Computed values

Within r2SCAN+rVV10, wurtzite BeO with 25% Mg on the cation sublattice (fully relaxed, single Be36Mg12O48 SQS, single domain) is found to have a clamped-ion term e33^(0) of -0.41 C/m2, an ion-relaxation contribution to e33 of 1.74 C/m2 and a C33 (clamped-ion) of 423 GPa.